We ran PBEsol on a neutral Sc-on-In antisite in Sc2InN3 (Immm) (under +2.4% of biaxial strain in the (001) plane ({110} on the underlying cubic axes), 30-atom cell) and found that its average outward movement of the atoms coordinating the defect site is -0.062 Å and its displacement d_max of the most displaced host atom is 0.096 Å.